formula & space group & method & lattice thermal conductivity at 300 K by Slack's formula [W/(m K)] \\
\hline
Al2CrFeO6 & R3 & Slack's formula on r2SCAN+U's elastic constants & 28.0 \\
BaCdSnTe4 & I-4 & Slack's formula on r2SCAN's elastic constants & 1.3 \\
double perovskite Ba2ScTaO6 & Fm-3m & Slack's formula on r2SCAN's elastic constants & 22.5 \\
AuO2Rb & Cmcm & Slack's formula on r2SCAN's elastic constants & 0.6 \\
kesterite Cu2ZnSiS4 & I-4 & Slack's formula on r2SCAN's elastic constants & 5.3 \\
BaCuLi3Se3 & Pmma & Slack's formula on r2SCAN+rVV10's elastic constants & 2.8 \\